Simulation summary

Formula	Space group	System	Functional	Bulk modulus [GPa]
KP2Sn2	P6_3/mmc	-	r²SCAN	42
AlLiNaRe	P4/nmm	spin-restricted	r²SCAN	43
B2Ru3Y	P6/mmm	-	r²SCAN	236
ScCoGa	Pnma	-	PBE	116
AlV4	I4/mmm	-	r²SCAN	141
HfAuGa	P-6m2	-	PBE	132
CoMn3O8Rb	Cm	-	r2SCAN+rVV10	169
CaCdSn	Pnma	-	r2SCAN+rVV10	50